Computed values

[r2SCAN meta-GGA] N1 Ti1 [Fm-3m], (100) cleavage through a layer of substitutional Fe on Ti sites, Fe coverage 2.79 nm⁻², i.e. 1 per 4 surface primitive cells, neutral supercell, 2.12 Å interplanar spacing at the cut, both fracture faces terminated by Ti and N (remark: not checked against measurements): change in relaxed work of separation per Fe atom (bulk-to-surface segregation energy, negative if embrittling) = -0.20 eV, change in relaxed work of separation ΔW_sep/W_sep,0 relative to the pure crystal = -3.1 %, relaxed work of separation W_sep (both surfaces combined) = 2.87 J/m²